Calculated properties

NH3 adsorbed on hydroxylated monoclinic ZrO2(-111), with 4.5 bridging OH per nm², coverage 0.75 per nm², intact by RPA+rSE@PBEsol//r2SCAN+rVV10 (remark: not checked against measurements; a bond of the surface opens) -> Ead (negative values indicate attraction to the surface) -1.19 eV